Calculated properties

(110)-oriented SnSe₂ surface (I4̄2d, no. 122), 13.4 Å film; DFT (PBE); surface energy σ 0.41 J/m^2
(112̄0)-oriented AlGaNAs surface (P3m1, no. 156), 5.3 Å film; DFT (LDA) (remark: doubtful: it includes the strain energy of another functional's geometry); surface energy σ 0.62 J/m^2